First-principles data

Formula  Case  Functional  Remark  Result
Cl-passivated Si(001)-(2×1)  reaction SiH4(g) + Cl* → SiH3* + HCl(g) (exchange with a surface group; the two bonds swap partners) at a surface Si atom, slab model with a 2.36 nm² lateral cell  RPBE//r2SCAN+rVV10  not checked against measurements  reactant adsorption energy (negative if bound) 0.12 eV
α-cristobalite SiO2(101) with 4.9 single silanols per nm²  reaction B-O-H* + Hf(NMe2)4 → B-O-Hf(NMe2)3* + HNMe2 (next cycle's ligand exchange; following O-H* + BCl3 → O-BCl2* + HCl and then O-BCl2* + H2O → O-BCl(OH)* + HCl and then O-BCl(OH)* + H2O → O-B(OH)2* + HCl; the grafted B is bonded to one O of the surface), 1.63 nm² cell  HSE06-D3(BJ)//r2SCAN+rVV10  not checked against measurements  reactant adsorption energy (negative if bound) -1.85 eV; E_rxn (separated products vs. separated reactants) -1.11 eV; best-site reaction energy including product desorption, from separated reactants to separated products (best of the sites found) -1.43 eV; energy change from separated reactants to products still adsorbed on the surface -2.72 eV; desorption energy of the gaseous product 1.61 eV